Ag$_{2}$Zn$_{2}$Al (space group No. 15) was studied in r²SCAN, where its magnetic moment equals 0.00 μB/atom.
Within r²SCAN, Sr$_{2}$Ti$_{6}$O$_{11}$N$_{2}$ (space group No. 8) is found to have a theoretical bandgap energy of 2.18 eV.
Within r²SCAN, SrRhPtSn$_{2}$ (space group No. 129) is found to have a shear modulus μ of 36 GPa and a tensile modulus of 98 GPa.
Within r²SCAN, zircon-type scandium vanadate(1 0 0) is found to have an anion-site hydrogen adsorption energy ΔE$_{ads}$ of 0.13 eV.
Within r²SCAN, GaHf$_{4}$N$_{3}$ (space group No. 194) is found to have a shear modulus μ of 131 GPa and a tensile modulus of 326 GPa.
The (211) surface of L12 LaPd3 (space group Pm-3m) was studied in r²SCAN, where its surface energy γ equals 1.36 J/m².
Within r2SCAN+U, MnAs$_{2}$O$_{6}$(10$\bar{1}$2) (space group No. 162) is found to have a H$_{2}$O adsorption energy (ΔE$_{ads}$) at a cationic metal or metalloid center of -0.91 eV, a CO adsorption energy (ΔE$_{ads}$) at a cationic metal or metalloid center of -0.50 eV and an E$_{ads}$(CO) − E$_{ads}$(H$_{2}$O) on a metal or metalloid ion of 0.41 eV.
Within r²SCAN, Mn$_{4}$N$_{3}$ (space group No. 139) is found to have a magnetic moment of 0.11 μB/atom.